DFT results

cubic NaYOsH6 [F-43m]
functional: DFT (r2SCAN)
total magnetic moment per atom: 0.00 μB per atom

monoclinic K2Co3V2O8(OH)2 [C2/m]
functional: r2SCAN+U
mass per unit volume: 3.76 g/cm^3
E_hull (compound itself excluded from the hull): -36 meV/atom